Task: estimate the r2SCAN meta-GGA result for SiGe (P3m1) (at 6 GPa).
Answer: volume 20.0 Å³ per atom